Calculated properties

PBEsol + defect scattering theory gives nickel disilicide (Fm$\bar{3}$m) (remark: not checked against measurements; this defect holds the excess only above a site fraction of about 7e-06 at 400 °C; the real crystal may never be dilute in its defects) a residual resistivity per at.% excess Ni in the dilute limit, with Ni_Si antisite defects of 12.0 micro-ohm cm.

PBEsol + defect scattering theory predicts that Ni2Al3 (P-3m1) (remark: not checked against measurements) has a residual resistivity increase per atomic percent of excess Ni in the dilute limit, with Ni self-interstitials accommodating the off-stoichiometry of 13.5 micro-ohm cm and a residual resistivity per at.% excess Al in the dilute limit, with Al_Ni antisite defects of 6.49 micro-ohm cm.

RPBE + defect scattering theory gives dinickel silicide (Pnma) (remark: not checked against measurements) a residual resistivity per at.% excess Ni in the dilute limit, with Ni_Si antisite defects of 18.8 micro-ohm cm and a ρ$_0$ per at.% excess Si (dilute limit, Ni vacancy, Wyckoff position 4c, nearest neighbour Si at 2.29 Å) of 29.6 micro-ohm cm.